| formula | case | theory | remark | result |
|---|---|---|---|---|
| perovskite modification of KNbO3 | (110) film at -2% biaxial strain, space group Amm2, pseudocubic axes a ≤ b | DFT-LDA | the same calculation in r2SCAN+rVV10 missed its lab check; the cell is polar, so this may be a frozen ferroelectric's response; r2SCAN+rVV10 missed a lab check of how strain shifts anatase's soft mode | polar soft-mode frequency ω_SM along a 195 cm-1; soft-mode wavenumber along b 195 cm-1; frequency of the soft mode polarized along c 147 cm-1; a-axis soft-mode contribution normalized to the a-axis ionic dielectric constant 0.30; Δε_soft/ε_ion along b 0.30; soft-mode dielectric strength normalised to the sum over all polar phonons (E ∥ c) 0.89 |
| perovskite SrTiO3 with 5 Hf for Ti in 8 formula units | one quasi-random cell, stress-free, space group P1, pseudocubic axes a ≤ b ≤ c | DFT-LDA | the same calculation in r2SCAN+rVV10 missed its lab check; the cell is polar, so this may be a frozen ferroelectric's response; omits the quantum motion that keeps real SrTiO3 non-polar | polar soft-mode frequency ω_SM along a 157 cm-1 |
| SrZrO3 (perovskite, 8 f.u.) with Sr-for-Zr substitution (×1) and O vacancy (×1) | lowest arrangement found, stress-free, space group P1, pseudocubic axes a ≤ b ≤ c | DFT-LDA | the same calculation in r2SCAN+rVV10 missed its lab check; the cell is polar, so this may be a frozen ferroelectric's response | polar soft-mode frequency ω_SM along a 235 cm-1; soft-mode wavenumber along b 198 cm-1; frequency of the soft mode polarized along c 215 cm-1; a-axis soft-mode contribution normalized to the a-axis ionic dielectric constant 0.07; Δε_soft/ε_ion along b 0.10; soft-mode dielectric strength normalised to the sum over all polar phonons (E ∥ c) 0.18 |
| rutile TiO2 with 1 Ga for Ti and 1 V for Ti in 16 formula units | lowest arrangement found, stress-free, space group Cm, the ideal rutile cell's axes a ≤ b | DFT (PBEsol) | the same calculation in r2SCAN+rVV10 missed its lab check; the cell is polar, so this may be a frozen ferroelectric's response; undoped rutile TiO2 comes out much too soft | polar soft-mode frequency ω_SM along a 63 cm-1; soft-mode wavenumber along b 63 cm-1; frequency of the soft mode polarized along c 64 cm-1; a-axis soft-mode contribution normalized to the a-axis ionic dielectric constant 0.48; Δε_soft/ε_ion along b 0.48; soft-mode dielectric strength normalised to the sum over all polar phonons (E ∥ c) 0.49 |
| perovskite BaTiO3:Na,Ta (1 Na_Ba + 1 Ta_Ti per 8 f.u.) | one quasi-random cell, stress-free, space group Cm, pseudocubic axes a ≤ b ≤ c | r2SCAN+rVV10 | this method missed its lab check; the cell is polar, so this may be a frozen ferroelectric's response; its force constants are noisier than usual | polar soft-mode frequency ω_SM along a 170 cm-1; soft-mode wavenumber along b 170 cm-1; frequency of the soft mode polarized along c 165 cm-1; a-axis soft-mode contribution normalized to the a-axis ionic dielectric constant 0.12; Δε_soft/ε_ion along b 0.12; soft-mode dielectric strength normalised to the sum over all polar phonons (E ∥ c) 0.11 |
| a (110) superlattice of perovskite SrTiO3 and SrSnO3 | 1 and 1 cation planes in turn, stress-free, space group P21, pseudocubic axes a ≤ b | DFT-LDA | the same calculation in r2SCAN+rVV10 missed its lab check; omits the quantum motion that keeps real SrTiO3 non-polar | polar soft-mode frequency ω_SM along a 101 cm-1; soft-mode wavenumber along b 101 cm-1; frequency of the soft mode polarized along c 148 cm-1; a-axis soft-mode contribution normalized to the a-axis ionic dielectric constant 0.12; Δε_soft/ε_ion along b 0.10; soft-mode dielectric strength normalised to the sum over all polar phonons (E ∥ c) 0.23 |
| RP-type layered perovskite Ca4Ti3O10 | (001) film at +2% biaxial strain, space group Pc, the ideal Ruddlesden-Popper cell's axes a ≤ b | DFT-LDA | the same calculation in r2SCAN+rVV10 missed its lab check; the Ruddlesden-Popper cell can't hold tilts that may lower it; the cell is polar, so this may be a frozen ferroelectric's response; r2SCAN+rVV10 missed a lab check of how strain shifts anatase's soft mode | polar soft-mode frequency ω_SM along a 64 cm-1; soft-mode wavenumber along b 64 cm-1; frequency of the soft mode polarized along c 353 cm-1; a-axis soft-mode contribution normalized to the a-axis ionic dielectric constant 0.17; Δε_soft/ε_ion along b 0.17; soft-mode dielectric strength normalised to the sum over all polar phonons (E ∥ c) 0.22 |
| perovskite SrTiO3 with 1 Bi for Sr and 1 Sc for Ti in 8 formula units | one quasi-random cell, stress-free, space group R3, pseudocubic axes a ≤ b ≤ c | DFT (PBEsol) | the same calculation in r2SCAN+rVV10 missed its lab check; the cell is polar, so this may be a frozen ferroelectric's response; omits the quantum motion that keeps real SrTiO3 non-polar | polar soft-mode frequency ω_SM along a 51 cm-1; soft-mode wavenumber along b 51 cm-1; frequency of the soft mode polarized along c 51 cm-1; a-axis soft-mode contribution normalized to the a-axis ionic dielectric constant 0.15; Δε_soft/ε_ion along b 0.15; soft-mode dielectric strength normalised to the sum over all polar phonons (E ∥ c) 0.15 |
| rutile TiO2 with 1 Ti replaced by Zn and 2 by Sb in a supercell of 16 formula units | lowest arrangement found, stress-free, space group P1, the ideal rutile cell's axes a ≤ b | r2SCAN+rVV10 | this method missed its lab check; the rutile cell can't hold a distortion that may lower it; functionals disagree on whether it's polar; the cell is polar, so this may be a frozen ferroelectric's response; its symmetry isn't settled; undoped rutile TiO2 comes out much too soft | polar soft-mode frequency ω_SM along a 14 cm-1; soft-mode wavenumber along b 14 cm-1; frequency of the soft mode polarized along c 45 cm-1; a-axis soft-mode contribution normalized to the a-axis ionic dielectric constant 0.93; Δε_soft/ε_ion along b 0.93; soft-mode dielectric strength normalised to the sum over all polar phonons (E ∥ c) 0.64 |
| TiO2 in the rutile structure with Zn on 1 of the Ti sites and H on 2 of the interstitial sites in 16 formula units | lowest arrangement found, stress-free, space group P1, the ideal rutile cell's axes a ≤ b | DFT (PBEsol) | the same calculation in r2SCAN+rVV10 missed its lab check; the rutile cell can't hold a distortion that may lower it; functionals disagree on whether it's polar; the cell is polar, so this may be a frozen ferroelectric's response; undoped rutile TiO2 comes out much too soft | polar soft-mode frequency ω_SM along a 58 cm-1; soft-mode wavenumber along b 58 cm-1; frequency of the soft mode polarized along c 37 cm-1; a-axis soft-mode contribution normalized to the a-axis ionic dielectric constant 0.11; Δε_soft/ε_ion along b 0.39; soft-mode dielectric strength normalised to the sum over all polar phonons (E ∥ c) 0.62 |
| perovskite-type SrTiO3/SrZrO3 superlattice with (110) interfaces | 2 and 2 cation planes in turn, stress-free, space group Pc, pseudocubic axes a ≤ b | DFT (PBEsol) | the same calculation in r2SCAN+rVV10 missed its lab check; the cell is polar, so this may be a frozen ferroelectric's response; omits the quantum motion that keeps real SrTiO3 non-polar | polar soft-mode frequency ω_SM along a 64 cm-1; soft-mode wavenumber along b 64 cm-1; frequency of the soft mode polarized along c 140 cm-1; a-axis soft-mode contribution normalized to the a-axis ionic dielectric constant 0.15; Δε_soft/ε_ion along b 0.15; soft-mode dielectric strength normalised to the sum over all polar phonons (E ∥ c) 0.14 |
| Ruddlesden-Popper Sr5Ti4O13 with 1 La for Sr and 1 Al for Ti in 2 formula units | lowest arrangement found, stress-free, space group C2, the ideal Ruddlesden-Popper cell's axes a ≤ b | DFT-LDA | the same calculation in r2SCAN+rVV10 missed its lab check; functionals disagree on whether it's polar; the cell is polar, so this may be a frozen ferroelectric's response; its symmetry isn't settled | polar soft-mode frequency ω_SM along a 61 cm-1; soft-mode wavenumber along b 138 cm-1; frequency of the soft mode polarized along c 186 cm-1; a-axis soft-mode contribution normalized to the a-axis ionic dielectric constant 0.15; Δε_soft/ε_ion along b 0.22; soft-mode dielectric strength normalised to the sum over all polar phonons (E ∥ c) 0.15 |